- trigonal ordered Hf2BiSb0.5P0.5 (P-3m1), antimony-site arsenic (As_Sb), 1/4 substitution: DFT (r2SCAN) lattice parameter a 3.948 Å, lattice parameter c 13.47 Å, mean distance between the dopant and its 6 nearest neighbours 2.626 Å, relative variation of the volume per atom -1.340 %
- tetragonal WPt9In2 (P4/mmm), platinum-site cobalt (Co_Pt) (site 3 of 4), 1/18 substitution: DFT (r2SCAN) lattice parameter a 3.977 Å, lattice parameter c 11.96 Å, mean distance between the dopant and its 12 nearest neighbours 2.817 Å, relative variation of the volume per atom -0.826 %
- orthorhombic YSc6N7 (Immm): DFT (r2SCAN) lattice parameter a 3.218 Å, cell parameter along the b axis 4.572 Å, lattice parameter c 22.58 Å
- orthorhombic La2Cu4ZnSi3 (C222): DFT (r2SCAN) lattice parameter a 5.890 Å, cell parameter along the b axis 5.902 Å, lattice parameter c 9.919 Å